threefold-coordinated Si atom with one dangling bond and three Si neighbours, near the interface between HfSiO₄ and Si(001), 0.5 Å into the Si from interface 2, the lower (001) face of Si against HfSiO4, total charge +1, reaction: Si-H → bare Si + H in a nearby bond | r²SCAN (remark: one path at one site in one model; only H's modes are counted; the same calculation in HSE06 missed its lab check) | zero-point vibrational energy (ZPVE) correction to the forward barrier height, with H -0.060 eV | zero-point vibrational energy (ZPVE) correction to the forward barrier height, deuterium case -0.043 eV | ΔZPE of the reverse barrier with hydrogen -0.063 eV | zero-point energy correction to the reverse barrier for deuterium -0.045 eV | ΔZPE of reaction for H 0.003 eV | zero-point energy correction to the reaction energy, with deuterium 0.002 eV
α-gallia [R3̄c], H atom occupying an O lattice site, charge +1 | PBEsol (partly with r2SCAN force constants) + T-matrix (remark: not checked against measurements; the defect's scattering is probably a little low; a charged defect's resonance can depend on the cell's size) | first (lowest) phonon-scattering resonance frequency, from phase shifts, whether sharp or broad 3.7 THz
m-hafnium dioxide, P interstitial defect, charge +3 | r²SCAN | P self-force constant along the softest principal axis 35.8 eV/Å² | on-site force constant of P along the intermediate principal axis 42.5 eV/Å² | largest eigenvalue of the on-site force-constant matrix of P 49.6 eV/Å²
F-covered GaAs(110) at a coverage of 3.0 F atoms/nm², starting from the clean surface, removal of one surface atom as AsF3(g), 1.35 nm² cell | RPBE//r2SCAN+rVV10 (remark: not checked against measurements; a rebuilt layer, which a real surface needn't reach; an upper bound) | energy cost of removal at the easiest site found, with any ligands abstracted from the surface 3.03 eV
hexagonal gallium mononitride, defect pair of a Si atom occupying a Ga lattice site and a Zn atom occupying a Ga lattice site, charge 0, C1 symmetry, local vibrational mode: the 3rd highest of 8, mainly a stretch of N-Si | HSE06 at r2SCAN's lattice (remark: may lie within the host's longitudinal optical band) | wave number within the harmonic approximation 775 cm-1
H-covered 3C-SiC(001)-2×1, neutral B atom on Si's site, 1.52 nm² cell | r2SCAN+rVV10 (remark: this method missed its lab check; a carrier lies partly on the slab's underside; includes a rearrangement of the surface; may include the trapping of the dopant's carrier) | segregation energy from layer 9 to layer 3 (beneath a dimer row), negative if favorable -0.09 eV
bare Ni(111), ordered monolayer of the alcohol C4H10O (R-OH → RO* + ½ H2, R = butyl), 3.85 molecules per nm², 1 per cell | optB88-vdW on rev-vdW-DF2 geometries (remark: not checked against measurements; uncertain by about 0.2 μB) | ΔM_spin of the FM slab upon adsorption 0.2 μB per molecule
free monolayer of h-BN, one impact of a neutral 50 eV Ar atom, incident at 30° from the normal, on a line that passes 1.61 Å from B at the top and 0.39 Å from N at the top, slab at 0 K | r²SCAN (remark: not checked against measurements; one trajectory, not a mean) | reaction energy for initial slab + free projectile → relaxed slab + outgoing species at rest 12.68 eV
zinc-blende aluminium arsenide [F4̄3m], defect pair of an O atom occupying an As lattice site and a Si atom occupying an Al lattice site, charge 0, C3v symmetry, local vibrational mode: the highest of 8, 2-fold degenerate | RPBE at r2SCAN's lattice | harmonic frequency calculated in the 64-atom host supercell with one k-point 497 cm-1
one extra Ag atom in amorphous SiC:H containing 42% H, charge -1, Fermi level at mid-gap, mean over cells' lowest sites | r2SCAN+rVV10 on r2SCAN geometries (remark: not checked against measurements; the glass is a bond-switching model) | incorporation energy with respect to bulk Ag 1.94 eV | dissolution energy with respect to a free Ag atom -1.23 eV
α-cristobalite SiO₂(101) surface with 4.9 single silanol groups per nm², band of the Si-O stretch of OH bonded to Si (mixed with the bend of OH bonded to Si; motion of the slab's own bonds; 7 modes per cell) at the reacting site before the step O-SiMe3* + Al2Me6 → O-Al2Me5* + SiMe4 (earlier: SiMe3(NMe2) binds at O-H and loses NMe2 as HNMe2), 1.6 nm² cell | r2SCAN+rVV10 (remark: such values missed their lab check in r2SCAN+rVV10) | mean harmonic wavenumber weighted by IR intensity 920 cm-1 | harmonic frequency with H replaced by D 900 cm-1
distorted cubic TaN(100) without adsorbates, surface N atom (bonded to H and Ta; 1.7 Å above the adsorbate-free surface's top heavy atom) beside reacted H2Se (split into HSe (on Ta) and H (on N)), coverage 0.65 per nm² | PBEsol ΔSCF on r2SCAN+rVV10 geometries (remark: its lab check passed, but had no case like this; the thin slab distorts; the surface is metastable, as it has a lower form; the slab is probably too thin, so it may be 0.4 eV off; other products may be lower) | E_B(N 1s) (E_F = 0, calibrated to one experimental line) 397.00 eV | binding energy offset of the nitrogen 1s photoemission peak from the substrate's own peak -1.64 eV
monolayer HfSe2 on a polar monolayer of α-In2Se3-type Al2Se3, 1×1 on 1×1 cells, the polar layer strained to fit, the polar layer's dipole towards HfSe2, which lies on its fourfold side | HSE06 on r2SCAN+rVV10 geometries (remark: not checked against measurements) | ΔE_v (HfSe₂ edge minus polar-layer edge) -0.907 eV | E_v of HfSe₂ (vacuum level below the polar layer set to zero) -8.018 eV | conduction band offset ΔE_c (HfSe₂ minus polar layer) -1.978 eV | HfSe₂ conduction band edge position versus the vacuum level outside the polar layer's bottom surface -6.735 eV
single Mn adatom on bare C54-TiSi2(001), unreacted with the surface | GGA-PBEsol (remark: the same calculation in r2SCAN+rVV10 missed its lab check; rests on an intact structure that is metastable against reacting with the surface; the thin slab distorts; the surface is metastable, as it has a lower form) | adatom adsorption energy vs. free atom, sign chosen so that positive means bound 3.08 eV
rhombohedral LaAlO3 [R-3c], N on O's site next to a vacancy of La, charge +2, atom: O with 1 N at 1.29 Å, 2 Al at 2.08 to 2.19 Å and 2 La at 2.81 to 2.90 Å, 1.3 Å from the defect | r²SCAN | O Bader charge q (ground state) -0.84 e
hafnium(IV) carbide (HfC) [Fm3̄m], vacancy-assisted Al migration, on C's site, paired with a vacancy of C | optB86b-vdW on r2SCAN geometries (remark: not checked against measurements; activation energies built on it missed their lab check) | barrier to long-range 3D migration 2.97 eV | highest saddle-point energy for solute jumps, relative to the most stable solute–vacancy pair 1.70 eV